Crystal, Space group, System, Functional, Remark, Result
bare Mo(110), -, "Hf atom (bonded to 4 O, and to Mo of the surface) of intact adsorbed Hf(OtBu)4, coverage 0.65 per nm²", PBEsol ΔSCF on r2SCAN+rVV10 geometries, "its lab check passed, but had no case like this; its calibration, in a metal, may not carry over; less sure for a transition metal in a compound", Hf 4f7/2 core-level binding energy relative to EF (calibrated against one experimental peak) 14.97 eV
P-4m2 phase of InAlP2 in which germanium substitutes for 12.5% of the aluminum atoms (1.4×10²¹ dopants per cm³), -, "ordered alloy at its undoped r2SCAN lattice constants, regularly spaced neutral dopants with local -42m symmetry", r²SCAN, not checked against measurements, average Ge nearest-neighbor distance 2.459 Å; displacement Δr of Ge relative to the host lattice site 0.00 Å; total magnetization per dopant atom 0.91 Bohr magnetons; average bond length of the replaced host atom before doping 2.389 Å
amorphous InGaZnO_x (In/Ga/Zn molar ratio 3/1/2), -, "Zn atom (bonded to 4 O; 3.22 Å from the defect) at interstitial H (charge +1; as a hydroxyl; nearest metals In at 2.4 Å, In at 2.4 Å, Ga at 2.4 Å, Zn at 2.6 Å and Zn at 3.2 Å)", LAK on r2SCAN geometries, such values missed their lab check; a learned potential made the glass, ⁶⁷Zn C_Q -22.2 MHz
wurtzite GaN, P63mc, "Fe on Ga's site next to Ge on Ga's site, charge 0, spin 2, about C1 symmetry, nucleus: Ga with 4 N at 1.92 to 1.96 Å, 3.15 Å from the atom with the most spin, the higher in isotropic coupling's size of 2 such", PBEsol on HSE06 geometries, the isotropic part lacks core polarization, Fermi contact term for ⁶⁹Ga 14.4 MHz; ⁶⁹Ga anisotropic hyperfine parameter b (A∥ = a + 2b) 0.98 MHz
wurtzite AlN, -, "zinc-on-aluminum substitution (ZnAl), charge 0, spin 1/2, about C3v symmetry, nucleus: Al with 4 N at 1.89 to 1.90 Å, 4.91 Å from the atom with the most spin, mean of 3 alike", HSE, -, aluminum-27 nuclear quadrupole coupling eQV_zz/h 1.17 MHz; asymmetry parameter η 0.18; local spin population from Voronoi analysis 0.003 electrons; p-orbital spin population in the atom's PAW sphere 0.002 electrons; Nd↑ − Nd↓ in the atom's PAW sphere 0.001 electrons
hexagonal BN, -, "magnesium-hydrogen pair (Mg(B)–H(i)), at the measured lattice, charge +1, spin 1/2, about C1 symmetry, nucleus: B with 3 N at 1.44 Å, 1.44 Å from the atom with the most spin", HSE, -, CQ(¹¹B) 3.74 MHz; asymmetry parameter η 0.18; local spin population from Voronoi analysis -0.002 electrons; Ns↑ − Ns↓ in the atom's PAW sphere -0.004 electrons; p-orbital spin population in the atom's PAW sphere -0.007 electrons
amorphous InGaZnO_x (In/Ga/Zn molar ratio 2/3/1), -, "O atom (bonded to 1 In, 1 Ga and 1 Zn at 1.80 to 2.11 Å), pristine, quenched model 8", r2SCAN with semicore states, such values missed their lab check; a learned potential made the glass, nuclear quadrupole coupling constant C_Q of ¹⁷O 3.54 MHz
the reaction Si3H8* → SiH3SiHSiH3* + H* on Si-terminated PtSi(011) (axes b < a < c) precovered with 5.1 F per nm², -, 1.58 nm² cell, harmonic transition-state theory on RPBE//rev-vdW-DF2, any barrier to entering the layer is left out, "base-10 logarithm of the reaction probability per incident gas molecule at 300 °C, if not blocked by the layer -15.6"